Computed values

- ordered Cd0.25Zn0.75Se0.75Te0.25 [P3m1, no. 156]: Stillinger-Weber (force field) lowest optical-branch frequency at the BZ center (negative for an imaginary mode) 44.61 cm⁻¹